DFT results

α-cristobalite SiO2(101) with 4.9 single silanols per nm², band of the Si-O stretch of OH bonded to Si (mixed with the motion of the slab's own bonds; the lower in wavenumber of 2 such; one mode per cell) at the reacting site before the step O-HfCl3* + H2O2 → O-HfCl2(OOH)* + HCl (earlier: HfCl4 binds at O-H and loses Cl as HCl), 1.6 nm² cell
functional: rev-vdW-DF2
mean length of the stretching bonds: 1.647 Å